crystal  system  theory  remark  net atomic charge on the attacked Si (Bader) [e]  partial charge (Bader) on the leaving O [e]  Bader charge q of the attacking H from the incoming molecule [e]  QTAIM charge of the transferred H atom [e]
borosilicate glass with an atomic ratio B:Si = 4:15 (modeled as Si₃₀B₈O₇₂)  reaction Si-O + H2 → Si-H + H-O of one molecule with one Si-O bond, transition state for attack on a representative 1.62 Å Si–O bond, attacked Si coordinated by 4 O, leaving O by 2 Si at 136° to that bond  r²SCAN+rVV10  the glass is a bond-switching model  3.23  -1.55  -0.61  0.60